DFT results

initially bare α-Al2O3(0001), after replacing 10.2 O per nm² by 2 F each, 1.37 nm² cell by r2SCAN+rVV10 (remark: a rebuilt layer, which a real surface needn't reach) -> mean atoms-in-molecules (AIM) charge by Bader partitioning for added F with Al coordination number 2 -0.89 e, mean bonded F-Al interatomic distance, added F attached to 2 Al 1.808 Å